| Formula | Symmetry | Functional | Remark | Mean carrier speed at the Fermi energy [10⁵ m/s] |
|---|---|---|---|---|
| CdGa3 | Cmmm | WC+SOC | doubtful | 11.55 |